InN (indium mononitride) (space group No. 216) by LDA -> total energy per atom referenced to the wurtzite (B4) structure 10.56 meV/atom
ScInO3 (space group No. 156) by PBEsol -> average volume per atom 12 Å3/atom
CuPb2H6 (space group No. 139) by LDA -> average volume per atom 10 Å3/atom
SnGe2SiO8 (space group P-1) by PBEsol -> average volume per atom 10 Å3/atom
Al5InN4As2 (space group Cm), +2.4% uniaxial strain along [001] by PBEsol -> average volume per atom 14 Å3/atom
Sn2Li2C3 (space group No. 160), biaxial ε∥ = -0.8%, (0001) plane by PET-OMAD-S (machine-learned potential) -> strain energy 1.194 meV/atom, average in-plane stress (tensile positive) -1.766 GPa
Hg2SeTe (space group No. 160) by Stillinger-Weber (force field) -> shear modulus (VRH average) 16.06 GPa, Young's modulus (Voigt–Reuss–Hill average) 43.19 GPa, elastic stiffness coefficient c11 69.68 GPa, elastic stiffness coefficient c12 35.92 GPa, elastic stiffness coefficient c13 33.33 GPa, elastic stiffness coefficient c33 72.72 GPa
Sn (elemental tin) (space group No. 194) by r2SCAN (remark: without LO-TO splitting) -> highest-frequency Γ mode without LO–TO splitting 192 cm⁻¹ [measured: Sn (β-Sn, I41/amd): highest zone-centre phonon = 126.6 cm⁻¹ (Γ5 mode, zero-pressure value of fit to pressure data, Raman spectroscopy)]
Al3AsSb2 (space group No. 44), biaxial ε∥ = -1%, (001) plane by PBE -> strain energy 1.567 meV/atom, average in-plane stress (tensile positive) -0.888 GPa
CsBiO3 (space group Pm-3m), -0.8% uniaxial strain along [001] by PET-OMat-S (machine-learned potential) -> average volume per atom 17 Å3/atom
GaZr2Si3 (space group No. 12) by PBE -> calculated Eg 0.0 eV
Mo4W3 (space group No. 69), biaxial ε∥ = +0.8%, (001) plane by PBE -> density of electronic states g(E) within roughly 0.2 eV on either side of the Fermi level 0.570 states/eV per atom, strain energy 2.781 meV/atom, average in-plane stress (tensile positive) 3.635 GPa
Co2NiTiSi2 (space group No. 14) by PBEsol -> calculated Eg 0.0 eV
Hf4ZrN5 (space group Immm), +0.5% biaxial strain in the (001) plane by PBEsol -> density of electronic states g(E) within roughly 0.2 eV on either side of the Fermi level 0.285 states/eV per atom, strain energy 0.865 meV/atom, average in-plane stress (tensile positive) 2.615 GPa
Cu4ICl3 (space group No. 215), biaxial ε∥ = -1%, (111) plane by r2SCAN (remark: without LO-TO splitting) -> highest-frequency Γ mode without LO–TO splitting 227 cm⁻¹
Pt4GeSi3 (space group No. 6) by PW91+SOC -> density of electronic states g(E) within roughly 0.2 eV on either side of the Fermi level 0.248 states/eV per atom